Simulation summary

1. BiCl₆Ga (#149): r2SCAN+D3(BJ) formation energy -1.25 eV per atom
2. FeMnMo₂ (#216): RPA@PBEsol (remark: doubtful: it includes the strain energy of another functional's geometry) formation energy 0.12 eV per atom
3. CsRbAlGaS4 (C2): r2SCAN meta-GGA formation energy -1.40 eV per atom
4. Sb3GaSe2S2Te2 (Cm): r2SCAN+D3(BJ) formation energy -0.31 eV per atom
5. CaCu₂Si₂Sr (#99): PET-OMat-S (machine-learned potential) formation energy -0.35 eV per atom
6. GePtZr (#216): DFT (PBEsol) formation energy -1.03 eV per atom
7. CHf₃N₃Ti (#47): HSE06 hybrid DFT (remark: doubtful: it includes the strain energy of another functional's geometry) formation energy -1.70 eV per atom
8. SSe₂Sn₄Te (#10): DFT (PBEsol) formation energy -0.39 eV per atom